DFT results

At the harmonic transition-state theory on optB88-vdW//rev-vdW-DF2 level, the reaction Al(N(CH3)2)F* → AlF* + N(CH3)2* on Al-terminated NiAl(100) (remark: the same calculation in rev-vdW-DF2 missed its lab check on barriers) shows a base-10 logarithm of the forward reaction rate constant in s⁻¹ at 200 °C of 5.2, a base-10 logarithm of the forward reaction rate constant in s⁻¹ at 300 °C of 6.7, a base-10 logarithm of the forward reaction rate constant in s⁻¹ at 400 °C of 7.7 and a log10 of the reverse rate constant in s⁻¹ at 300 °C, per site at unit coverages of 5.2.
According to harmonic transition-state theory on rev-vdW-DF2, TiBr2* + H* → TiBr* + HBr* over Si/Ti-terminated C54-TiSi2(131), axes labelled so that a < b < c (remark: this method missed its lab check on barriers; no saddle, and the path may rise further) has a log10 of the forward rate constant in s⁻¹ at 200 °C, per site at unit coverages of -14.9, a log10 of the forward rate constant in s⁻¹ at 300 °C, per site at unit coverages of -9.8, a log10 of the forward rate constant in s⁻¹ at 400 °C, per site at unit coverages of -6.3 and a log10 of the reverse rate constant in s⁻¹ at 300 °C, per site at unit coverages of 10.3.
At the harmonic transition-state theory on RPBE//rev-vdW-DF2 level, the reaction Rh(CH2CHCHCH2)(Cp)* + O* → Rh(CH2CHCCH2)(Cp)* + OH* on Rh(111) precovered with 10.2 O per nm² (lateral cell area: 1.57 nm²) (remark: an adsorbate's ring lies on the surface, and has nearly left its metal; the barrier may be too high, as the path starts above the reactants' lowest state; may be too fast, as any rise to the separated fragments isn't counted) shows a log10 of the forward rate constant in s⁻¹ at 200 °C, per site at unit coverages of 9.2, a log10 of the forward rate constant in s⁻¹ at 300 °C, per site at unit coverages of 10.1 and a log10 of the forward rate constant in s⁻¹ at 400 °C, per site at unit coverages of 10.7.
According to harmonic transition-state theory on RPBE//rev-vdW-DF2, Al(N(CH3)2)(EtCp)(ads) → Al(EtCp)(ads) + N(CH3)2(ads) on RuAl(110) (mixed Al/Ru termination) (remark: an adsorbate's ring lies on the surface, and has nearly left its metal) has a base-10 logarithm of the forward reaction rate constant in s⁻¹ at 200 °C of 6.5, a base-10 logarithm of the forward reaction rate constant in s⁻¹ at 300 °C of 7.7 and a base-10 logarithm of the forward reaction rate constant in s⁻¹ at 400 °C of 8.7.
According to harmonic transition-state theory on r2SCAN+rVV10//rev-vdW-DF2, the reaction Al(CH3)F* → AlF* + CH3* on Al-terminated Ni2Al3(10-11) (remark: the same calculation in rev-vdW-DF2 missed its lab check on barriers; the barrier may be too low, as DFT didn't follow the whole path) has a base-10 logarithm of the forward reaction rate constant in s⁻¹ at 200 °C of 7.3, a base-10 logarithm of the forward reaction rate constant in s⁻¹ at 300 °C of 8.3, a base-10 logarithm of the forward reaction rate constant in s⁻¹ at 400 °C of 9.0 and a log10 of the reverse rate constant in s⁻¹ at 300 °C, per site at unit coverages of 6.4.
At the harmonic transition-state theory on RPBE//rev-vdW-DF2 level, scission of surface-bound Mo(CH2CHCHCH2)3 into surface-bound Mo(CH2CHCHCH2)2 and CH2CHCHCH2 on Mo(110) (remark: the barrier may be far too high, as the path may not begin at the reactant's lowest pose; no saddle, as the path falls straight to the products) shows a base-10 logarithm of the forward reaction rate constant in s⁻¹ at 200 °C of -1.9, a base-10 logarithm of the forward reaction rate constant in s⁻¹ at 300 °C of 0.6 and a base-10 logarithm of the forward reaction rate constant in s⁻¹ at 400 °C of 2.4.
At the harmonic transition-state theory on r2SCAN+rVV10//rev-vdW-DF2 level, the reaction Ir(EtCp)(CO)2* + O* → Ir(CO)2* + cyclo[C(CH2CH3)(O)CHCHCHCH]* on Ir(111) (remark: the same calculation in rev-vdW-DF2 missed its lab check on barriers; an adsorbate's ring lies on the surface, and has nearly left its metal; the saddle is only one stage's, and another may be higher; a lower path, on which other bonds change too, may exist; a much lower path may exist; DFT didn't follow the whole path) shows a log10 of the forward rate constant in s⁻¹ at 200 °C, per site at unit coverages of -2.6, a log10 of the forward rate constant in s⁻¹ at 300 °C, per site at unit coverages of 0.1 and a log10 of the forward rate constant in s⁻¹ at 400 °C, per site at unit coverages of 2.1.
At the harmonic transition-state theory on r2SCAN+rVV10//rev-vdW-DF2 level, the reaction CH3CH2I* → CH3CHI* + H* on Ru(0001) precovered with 1.3 DMPD per nm² (1.59 nm² cell, dmpd: 2,4-dimethylpentadienyl) (remark: the same calculation in rev-vdW-DF2 missed its lab check on clean surfaces' barriers; only an estimate, as no saddle converged; further bonds break past the saddle) shows a base-10 logarithm of the forward reaction rate constant in s⁻¹ at 200 °C of 4.6, a base-10 logarithm of the forward reaction rate constant in s⁻¹ at 300 °C of 6.0, a base-10 logarithm of the forward reaction rate constant in s⁻¹ at 400 °C of 7.0 and a log10 of the reverse rate constant in s⁻¹ at 300 °C, per site at unit coverages of 5.2.
At the harmonic transition-state theory on r2SCAN+rVV10//rev-vdW-DF2 level, surface decomposition of SiHBr2* to SiHBr* + Br* on the Si termination of tetragonal-phase WSi2(112) (remark: the same calculation in rev-vdW-DF2 missed its lab check on barriers; no saddle, as the path falls straight to the products) shows a base-10 logarithm of the forward reaction rate constant in s⁻¹ at 200 °C of 11.1, a base-10 logarithm of the forward reaction rate constant in s⁻¹ at 300 °C of 11.3 and a base-10 logarithm of the forward reaction rate constant in s⁻¹ at 400 °C of 11.4.
According to harmonic transition-state theory on r2SCAN+rVV10//rev-vdW-DF2, Cl transfer to the surface (SiCl3* → SiCl2* + Cl*) on the Si-terminated NiSi2(111) slab with a preadsorbed O layer of 7.8 atoms nm⁻² (lateral cell area: 1.15 nm²) (remark: the same calculation in rev-vdW-DF2 missed its lab check on clean surfaces' barriers; the surface itself rearranges; the layer rearranges into a lower form than its reference; the layer has a lower arrangement that the search missed; counts from the reactant's rearranged layer; the search may have missed a lower arrangement of the layer; may include a further rebuilding of the surface; may be too fast, as any rise to the separated fragments isn't counted) has a base-10 logarithm of the forward reaction rate constant in s⁻¹ at 200 °C of 10.3, a base-10 logarithm of the forward reaction rate constant in s⁻¹ at 300 °C of 10.7 and a base-10 logarithm of the forward reaction rate constant in s⁻¹ at 400 °C of 11.0.
At the harmonic transition-state theory on RPBE//rev-vdW-DF2 level, the reaction SiCl4* → SiCl3* + Cl* on Si-terminated TaSi2(10-12) precovered with 6.5 Br per nm² (1.53 nm² cell) (remark: the barrier may be too high, as the path starts above the reactants' lowest state; the layer rearranges into a higher form than its reference, and a lower one may exist; DFT didn't follow the whole path; may be too fast, as any rise to the separated fragments isn't counted; the reactant is unbound in this method, so this means little) shows a base-10 logarithm of the forward reaction rate constant in s⁻¹ at 200 °C of -23.9, a base-10 logarithm of the forward reaction rate constant in s⁻¹ at 300 °C of -17.6 and a base-10 logarithm of the forward reaction rate constant in s⁻¹ at 400 °C of -13.2.
According to harmonic transition-state theory on optB88-vdW//rev-vdW-DF2, the reaction cyclo[C(CH3)(NCH3)N(CH3)SiH]* → cyclo[C(CH3)(NCH3)N(CH3)Si]* + H* on Ni(111) (remark: the same calculation in rev-vdW-DF2 missed its lab check on barriers; no saddle was found on the path) has a base-10 logarithm of the forward reaction rate constant in s⁻¹ at 200 °C of 12.9, a base-10 logarithm of the forward reaction rate constant in s⁻¹ at 300 °C of 13.0 and a base-10 logarithm of the forward reaction rate constant in s⁻¹ at 400 °C of 13.1.
According to harmonic transition-state theory on r2SCAN+rVV10//rev-vdW-DF2, SiH2I2* → SiHI2* + H* on Ni/Si-terminated NiSi(111) with 2.6 preadsorbed PF3 per nm² (lateral cell area: 1.16 nm²) (remark: the same calculation in rev-vdW-DF2 missed its lab check on clean surfaces' barriers; it may split as it lands; the barrier may be too high, as the path starts above the reactants' lowest state; the layer rearranges into a higher form than its reference, and a lower one may exist) has a base-10 logarithm of the forward reaction rate constant in s⁻¹ at 200 °C of 6.5, a base-10 logarithm of the forward reaction rate constant in s⁻¹ at 300 °C of 7.4 and a base-10 logarithm of the forward reaction rate constant in s⁻¹ at 400 °C of 8.1.
At the harmonic transition-state theory on RPBE//rev-vdW-DF2 level, the surface step Al(CH3)Cl* → AlCl* + CH3* on aluminum/copper-terminated θ-CuAl2(101) shows a base-10 logarithm of the forward reaction rate constant in s⁻¹ at 200 °C of 5.1, a base-10 logarithm of the forward reaction rate constant in s⁻¹ at 300 °C of 6.2, a base-10 logarithm of the forward reaction rate constant in s⁻¹ at 400 °C of 7.0 and a log10 of the reverse rate constant in s⁻¹ at 300 °C, per site at unit coverages of 6.1.
At the harmonic transition-state theory on rev-vdW-DF2 level, Hf(NH3)F3* → HfF3* + NH3* on Hf/N-terminated HfN(100) (remark: this method missed its lab check on barriers) shows a base-10 logarithm of the forward reaction rate constant in s⁻¹ at 200 °C of 6.7, a base-10 logarithm of the forward reaction rate constant in s⁻¹ at 300 °C of 7.9, a base-10 logarithm of the forward reaction rate constant in s⁻¹ at 400 °C of 8.7 and a log10 of the reverse rate constant in s⁻¹ at 300 °C, per site at unit coverages of 6.3.
At the harmonic transition-state theory on r2SCAN+rVV10//rev-vdW-DF2 level, the reaction CH3CH2CH2* → CH3CHCH2* + H* on Al/Cu-terminated η2-CuAl(001) (axes b < c < a) (remark: the same calculation in rev-vdW-DF2 missed its lab check on barriers) shows a base-10 logarithm of the forward reaction rate constant in s⁻¹ at 200 °C of 1.4, a base-10 logarithm of the forward reaction rate constant in s⁻¹ at 300 °C of 3.4, a base-10 logarithm of the forward reaction rate constant in s⁻¹ at 400 °C of 4.9 and a log10 of the reverse rate constant in s⁻¹ at 300 °C, per site at unit coverages of 5.8.